AgPtO$_{2}$(1 0 $\bar{1}$) surface (P2/m, no. 10); r²SCAN (remark: may be polar); E$_{surf}$: 0.77 J/m2
CdIn2Se4 (I-42m), (001) surface; r2SCAN+rVV10; E$_{surf}$: 0.54 J/m2
perovskite NaSbO3 (Pnma), (101) surface; r²SCAN (remark: may be polar); E$_{surf}$: 1.56 J/m2
CuMgGaTe3 (Cm), (51-2) surface; r2SCAN+rVV10; E$_{surf}$: 0.47 J/m2